DFT results

With vdW-DF-cx, we obtain for ordered Ge0.5Si0.5O2(110) (space group C222_1, #20) (5.1 Å thick film) a calculated Eg^dir of 4.282 eV. Calculations on the (11-20) surface of InGaAsSb (space group P3m1) (4.3 Å film) with PBEsol yield a calculated Eg^dir of 1.487 eV.